MoF6 adsorbed on the hydroxylated (0001) surface of wurtzite ZnO with 5.6 bridging OH per nm², not dissociated, surface concentration 0.92E14 cm-2 / ωB97M-V//r²SCAN+rVV10 (remark: not checked against measurements; partly dissociated, with a bond stretched by over 18%; the slab has an unscreened polarization field; a bond of the surface opens) / ΔE_ads (negative means binding): -3.33 eV
I(ads) on Rh(111) with an existing PF3 coverage of 3.0 nm⁻², surface cell area 1.01 nm² / r²SCAN+rVV10//rev-vdW-DF2 (remark: the same calculation in rev-vdW-DF2 missed its lab check on clean surfaces; the slab's lower magnetic state isn't used) / binding energy to the surface (negative if bound): -3.61 eV / change in adsorption energy relative to the clean surface (positive = weaker binding): 0.01 eV
Ni(acac)2 adsorbed on Ni/Si-terminated NiSi(111) precovered with 3.9 CH3 per nm², 1.54 nm² cell, acac: acetylacetonate / rev-vdW-DF2 (remark: this method missed its lab check on clean surfaces) / binding energy to the surface (negative if bound): -1.39 eV / change in adsorption energy relative to the clean surface (positive = weaker binding): 1.07 eV
RuCp2 adsorbed on hydroxylated tetragonal SrTiO3(001), SrO-ended, with 3.3 OH that bridge two Sr and 3.3 lattice OH per nm², not dissociated, surface concentration 0.83E14 cm-2 / RPBE-D3//r²SCAN+rVV10 (remark: not checked against measurements; the real surface's reconstruction is left out; the surface is metastable, as it has a lower form) / ΔE_ads (negative means binding): -0.95 eV